Computed values

Within DFT-r2SCAN, MnCoB3 (Cmcm, no. 63) is found to have an enthalpy of formation of -0.13 eV/atom. Within r2SCAN+rVV10, In5P3S3 (Cm, no. 8) is found to have an enthalpy of formation of -0.50 eV/atom. Within DFT-r2SCAN, ErMnSi (Pnma) is found to have an enthalpy of formation of -0.68 eV/atom. Within DFT-r2SCAN, Cu3Au-type ZrIr3 is found to have an enthalpy of formation of -0.80 eV/atom. Within r2SCAN+rVV10, Cd3Te2S (Imm2) is found to have an enthalpy of formation of -0.59 eV/atom. Within DFT-r2SCAN, CaAuTl (Pnma, no. 62) is found to have an enthalpy of formation of -0.60 eV/atom. CuGaGeS4 (I-4) was studied in DFT-r2SCAN, where its enthalpy of formation equals -0.58 eV/atom. Measurements on Ge2Sb2Te5 (P-3m1) find a formation enthalpy of -96.16 kJ/mol (layered tetradymite-like, 298 K, silver-saturated, extrapolated from 455-505 K, EMF of galvanic cells). hexagonal GST was studied in r2SCAN+D4, where its enthalpy of formation equals -0.07 eV/atom. Within DFT-r2SCAN, LT-magnesium nickel hydride is found to have an enthalpy of formation of -0.30 eV/atom. Mo3B2 (P4/mbm, no. 127) was studied in DFT-r2SCAN, where its enthalpy of formation equals -0.40 eV/atom. Y5GeSe4 (I4/m, no. 87) was studied in DFT-r2SCAN, where its enthalpy of formation equals -1.91 eV/atom. Zr4Co2In4Ga (P2/m, no. 10) was studied in DFT-r2SCAN, where its enthalpy of formation equals -0.41 eV/atom. Mg4Rh3Au (R-3m, no. 166) was studied in DFT-r2SCAN, where its enthalpy of formation equals -0.55 eV/atom. Sr3Ni2Cu4P6 (I4/mmm, no. 139) was studied in DFT-r2SCAN, where its enthalpy of formation equals -0.73 eV/atom. Within r2SCAN+rVV10, LiYAsH (P4/nmm) is found to have an enthalpy of formation of -1.12 eV/atom. SrFeTi(PO4)3 (R3c, no. 161) was studied in r2SCAN+U, where its enthalpy of formation equals -2.75 eV/atom.